Crystal; Space group; Case; Method; Remark; Result; experiment
YMnFeGe₂; -; (100)-oriented slab, around 8 Å in thickness; DFT (PBEsol); -; "mean density of states in a window of roughly ±0.2 eV centred on EF 0.809 states/eV per atom; spin polarisation near the Fermi level -32.43 %; maximum atom-resolved spin moment 2.816 Bohr magnetons"; -
MgMn2SnO6; R3; neutral Mn vacancy (site 1 of 2), 40-atom cell; HSE06 hybrid DFT; -; "computed E_LUMO − E_HOMO 0.000 eV; total magnetization of the cell 25 Bohr magnetons; maximum atom-resolved spin moment 4.222 Bohr magnetons"; -
Sc₄SnSe₂S; Imma, no. 74; -; DFT (PBEsol); -; bulk modulus B 85 GPa; -
Ag₂PdSnF₈; P1̄, no. 2; -; DFT (PBEsol); -; bulk modulus B 27 GPa; -
AsSe₂; -; neutral vacant As site in a sheet, 30-atom supercell; HISS; doubtful: the k-mesh, or the interpolation on it, may be too coarse; "computed maximum bandgap in the neighbourhood of the Fermi energy 1.398 eV; total magnetization of the cell 1 Bohr magnetons; maximum atom-resolved spin moment 0.227 Bohr magnetons"; -
CaF₂(311) surface; Fm3̄m, no. 225; film 11.5 angstroms in thickness; DFT-LDA; doubtful: it includes the strain energy of another functional's geometry; γ_surf 1.22 J m⁻²; CaF2 (fluorite, Fm-3m): surface energy 0.45 J/m² (controlled cleavage)
Ag₂ZnSnO₄; Pc, no. 7; -; SevenNet-0 (machine-learned potential); -; heat of formation -0.91 eV per atom; -
SbAsP₆; R3, no. 146; -; DFT-LDA; -; heat of formation 0.08 eV per atom; -